At the r2SCAN+U level, dolomite CaMg(CO3)2 shows an elastic shear modulus of 48 GPa and an elastic modulus of 123 GPa. In the lab, it shows a shear modulus of 45 GPa (dolomite, isotropic polycrystal average) and a Young's modulus of 116.6 GPa (dolomite).
According to DFT-PBEsol, LiNbSiO5 [No. 67] has an elastic shear modulus of 59 GPa and an elastic modulus of 149 GPa.
According to r2SCAN+D4, SbTe2 [R-3m] has an elastic shear modulus of 13 GPa and an elastic modulus of 34 GPa.
According to DFT-r2SCAN, PdSn2 [No. 221] has an elastic shear modulus of 23 GPa and an elastic modulus of 62 GPa.
At the DFT-r2SCAN level, YRhWO6 [No. 33] shows an elastic shear modulus of 86 GPa and an elastic modulus of 224 GPa.
At the DFT (LDA) level, Mo2RuB2 [No. 127] shows an elastic shear modulus of 142 GPa and an elastic modulus of 375 GPa.
At the DFT-r2SCAN level, SrY11Zn2S10 [C2/m] shows an elastic shear modulus of 51 GPa and an elastic modulus of 127 GPa.
At the r2SCAN+U+rVV10 level, Fe10O11 [No. 5] shows an elastic shear modulus of 53 GPa and an elastic modulus of 141 GPa.